Calculations on the reaction MoO2Br2* → MoO2Br* + Br* on Mo(110) precovered with 3.6 Br per nm² (1.12 nm² cell) with harmonic transition-state theory on r²SCAN+rVV10//rev-vdW-DF2 (remark: the same calculation in rev-vdW-DF2 missed its lab check on clean surfaces' barriers; the saddle has no imaginary mode on a rigid slab; the layer rearranges into a higher form than its reference, and a lower one may exist; may be too fast, as any rise to the separated fragments isn't counted) yield a log10 of the reaction probability per collision from the gas (300 °C, if the layer doesn't block it) of 0.0.

Calculations on the reaction Ru(cymene)(chd)* → Ru(cyclo[CH2CHCHCHCHCH])(cymene)* + H* on Ru(0001) precovered with 10.1 H per nm² (1.59 nm² cell, chd: 1,3-cyclohexadiene, cymene: p-cymene) with harmonic transition-state theory on RPBE//rev-vdW-DF2 (remark: the search may have missed a lower arrangement of the layer; any barrier to entering the layer is left out; may be too fast, as any rise to the separated fragments isn't counted) yield a log10 of the reaction probability per collision from the gas (300 °C, if the layer doesn't block it) of -18.6.